Simulation summary

Formula, Case, Theory, Remark, "Estimated outward translational kinetic energy of emitted HfBrO2 far from the surface, given a recoil of 20.77 eV [eV]"
amorphous HfO2 after 0.8 per nm² O-to-2 Br replacements on the bare surface, "recoil ejection of HfBr from the surface, outward-normal kick to the whole HfBr group incl. shared ligands, 5 Hf-O and 1 Br-Hf bonds to the surface, Hf 1.65 Å below the highest atom, 1.19 nm² cell, 0 K", r2SCAN molecular dynamics, "not checked against measurements; it probably comes clear as an ion, and the cost of making it neutral is counted; a learned potential made the glass", 0.44